Calculations on the (100) face of orthorhombic barium zincate in Pna2$_{1}$, orthorhombic (6.3 Å film) with HSE06 yield a theoretical band gap of 3.15 eV.

Calculations on the (010) surface of AuZn5 in P21/m (12.0 Å film) with HSE06 yield a theoretical band gap of 0.00 eV.

Calculations on hexagonal Ca$_{2}$LaGa$_{6}$ intermetallic in P6/mmm, hexagonal with r2SCAN yield a theoretical band gap of 0.00 eV.

With HSE06, we obtain for the (10-10) face of trigonal LaPt$_{2}$PdSi$_{2}$ (lanthanum platinum palladium silicide) in P-3m1, trigonal (10.9 Å film) a theoretical band gap of 0.00 eV.

With TM, we obtain for the (001) face of orthorhombic AuAg$_{3}$ intermetallic in Cmcm, orthorhombic (7.1 Å film) a theoretical band gap of 0.00 eV.

With HSE06, we obtain for monoclinic Ba$_{2}$HfSe$_{4}$ (barium hafnium selenide) in P2$_{1}$/m, monoclinic a theoretical band gap of 3.00 eV.

With HSE06+D3(BJ), we obtain for monoclinic W$_{2}$NbS$_{5}$Te in Cm, monoclinic a theoretical band gap of 0.00 eV.

Calculations on the (11-20) face of hexagonal ZrCuGa intermetallic in P-6m2, hexagonal (8.3 Å film) with PBEsol yield a theoretical band gap of 0.00 eV.

With HISS, we obtain for tetragonal SrVAlS$_{4}$ (strontium vanadium aluminum sulfide) in P4/nbm, tetragonal a theoretical band gap of 3.16 eV.

With PBEsol, we obtain for Na₂ScO₆I in R3̄ a theoretical band gap of 2.30 eV.

With r2SCAN, we obtain for the (311) surface of Ra2Sn in Fm-3m (10.2 Å film) a theoretical band gap of 0.00 eV.

Calculations on the (311) face of L12 GaFe$_{3}$ (6.5 Å film) with r2SCAN yield a theoretical band gap of 0.00 eV.

Calculations on hexagonal Na$_{2}$TaVSe$_{4}$ (sodium tantalum vanadium selenide) in P-6m2, hexagonal with HSE06 (remark: doubtful: the gap is so narrow that the bands may be crossed or inverted) yield a theoretical band gap of 0.02 eV.

Calculations on the (11-20) face of rhombohedral ordered PbS$_{0.5}$Te$_{0.5}$ in R3m, rhombohedral (8.5 Å film) with LDA yield a theoretical band gap of 1.12 eV.

With HSE06, we obtain for the (001) face of orthorhombic LiLaGe$_{2}$ (lithium lanthanum germanide) in Pnma, orthorhombic (5.4 Å film) a theoretical band gap of 0.38 eV.

Calculations on the (10-11) surface of CaZrO3 in R-3 (9.2 Å film) with HSE12s yield a theoretical band gap of 5.15 eV.